- orthorhombic Mg2BaS3 [Immm]: r²SCAN hole effective mass mh* harmonically averaged over directions 0.537 m₀
- trigonal AlB2P2Sb [P3m1]: GGA-PBEsol min. optical phonon freq. at Γ (imag. as negative) 92.98 cm^-1
- Ca2Ga3Al [Cm]: HSE ΔHf -0.48 eV atom⁻¹
- monoclinic La6As2SbBi3 [C2/m]: PET-MAD-S 1.6 (machine-learned potential) min. optical phonon freq. at Γ (imag. as negative) 46.08 cm^-1
- cubic GaAuHf [F-43m]: GGA-PBEsol elastic modulus C44 73.67 GPa, Poisson's ratio νH in the Hill approximation 0.321, polycrystalline longitudinal sound velocity 4.123 km/s, transverse wave speed cT in a polycrystalline solid 2.117 km/s, Debye temperature ΘD from the average sound velocity 261.4 K
- orthorhombic SnZnLa2 [Pmm2]: r2SCAN+rVV10 mean atomic volume 28.4 Å3/atom
- rock salt niobium(IV) carbide [Fm-3m], +3.6% shear strain between [110] and [001]: rSCAN near-Fermi-level density of states (DOS, window half-width ≈ 0.2 eV) 0.352 states/eV per atom, mean Fermi velocity ⟨vF⟩ 8.323 10⁵ m/s, energy relative to the unstrained structure 8.128 meV atom⁻¹, tangential stress 6.514 GPa
- orthorhombic NiNb2 [Fmmm]: mBEEF theoretical band gap 0.00 eV
- trigonal Al2GaSb3 [P3m1]: RS-DDH theoretical lowest direct bandgap 0.906 eV
- orthorhombic BiFe2SbO8 [Immm], +0.8% uniaxial strain along [100]: GGA-PBEsol (remark: without LO-TO splitting) highest phonon wavenumber at q = 0 (without LO–TO splitting) 685 cm^-1
- tetragonal Ga4BP5 [I-4m2]: HSE theoretical band gap 1.41 eV
- Ag2HgSnS2Se2 [Fmm2], +2.4% biaxial strain in the (001) plane: LDA mean atomic volume 25.1 Å3/atom
- tetragonal ordered Mg0.2Zn0.8S0.6Te0.4 [I-4m2]: vdW-DF3-opt1 mean atomic volume 23.4 Å3/atom
- tetragonal ordered Ta0.5Nb0.5Ir2Al3 [I4/mmm]: PET-OMat-S (machine-learned potential) G_VRH 101.3 GPa, modulus of elasticity (Hill average) 258.3 GPa, elastic modulus C11 311.3 GPa, elastic modulus C12 140.1 GPa, elastic modulus C13 138.9 GPa, elastic modulus C33 266.6 GPa
- monoclinic Al3Zr5HfN3 [Cm]: HSE near-Fermi-level density of states (DOS, window half-width ≈ 0.4 eV) 0.312 states/eV per atom
- tetragonal Ni3Ti5 [P4/mmm]: HISS theoretical band gap 0.00 eV